First-principles data

* a-Al₂O₃ with an OH site density of 7.2 sites/nm², reaction Mo(CO)6 → Mo(CO)5* + CO at a full inhibitor layer of butyltrihydroxysilane (bound by Si(nBu)(OH)3 + OH* → SiC4H11O3* + H2O; 3.6 per nm²), less one molecule per cell,, 1.11 nm² cell, gas at 10 Pa: transition-state theory on rev-vdW-DF2//r2SCAN+rVV10 (remark: not checked against measurements; one patch of a glass that a learned potential made; the slab has a lower form; with estimated vibrations) lg(k/s⁻¹) for the reaction starting from the adsorbed state, 250 °C -11.0
* bare W(110), reaction AlMe3 → AlMe2* + Me* (AlMe3 = trimethylaluminium) at a full inhibitor layer of bis(dimethylamino)dimethylsilane (bound by SiMe2(NMe2)2 → SiC4H12N* + C2H6N*; 1.3 per nm²), 1.48 nm² cell, gas at 10 Pa: transition-state theory on optB88-vdW//r2SCAN+rVV10 (remark: not checked against measurements; from a constrained structure, not a true saddle; the top may be a constrained point on the way into the layer; with estimated vibrations) lg(k/s⁻¹) for the reaction starting from the adsorbed state, 250 °C 7.0
* amorphous Si3N4 with 4.3 NH2 and 4.3 NH per nm², reaction [C2F3O2]* + Ru(EtCp)2 → EtCp* + [C2F3O2]Ru(EtCp) (Ru(EtCp)2 = bis(ethylcyclopentadienyl)ruthenium) at a full inhibitor layer of CF3COOH (bound by CF3COOH + NH2* → C2O2F3* + NH3; 3.4 per nm²), 1.16 nm² cell, gas at 10 Pa: transition-state theory on HSE06-D3(BJ)//r2SCAN+rVV10 (remark: not checked against measurements; a structure isn't fully relaxed; from a constrained structure, not a true saddle; its edge-sharing tetrahedra may be unusually reactive; one patch of a glass that a learned potential made; other bonds change too; the slab has a lower form; with estimated vibrations) lg(k/s⁻¹) for the reaction starting from the adsorbed state, 250 °C -48.5
* methylated a-SiO₂ representing SiOCH, with surface densities of 2.8 nm⁻² for Si-CH₃ and 1.4 nm⁻² for OH, reaction [CH2O3S]H* + RuO4 → [CH2O3S]ORuO2(OH)* at a full inhibitor layer of methanesulfonic acid (bound by MeSO3H + OH* → CH3SO3* + H2O; 0.7 per nm²), 1.45 nm² cell, gas at 10 Pa: transition-state theory on optB88-vdW//r2SCAN+rVV10 (remark: not checked against measurements; an unconfirmed saddle; one patch of a glass that a learned potential made; the slab may have a lower form; with estimated vibrations) lg(k/s⁻¹) for the reaction starting from the adsorbed state, 250 °C -3.4
* a-HfO₂ with an OH site density of 6.7 sites/nm², reaction [C2H5O]* + HfCp(NMe2)3 → NMe2* + [C2H5O]Hf(C5H5)(NMe2)2 (HfCp(NMe2)3 = (cyclopentadienyl)tris(dimethylamido)hafnium) at a full inhibitor layer of ethanol (bound by EtOH + OH* → C2H5O* + H2O; 5.9 per nm²), 1.19 nm² cell, gas at 10 Pa: transition-state theory on optB88-vdW//r2SCAN+rVV10 (remark: not checked against measurements; a higher saddle may lie on the way; from a constrained structure, not a true saddle; one patch of a glass that a learned potential made; the constraint may raise the top; with estimated vibrations) lg(k/s⁻¹) for the reaction starting from the adsorbed state, 250 °C -22.9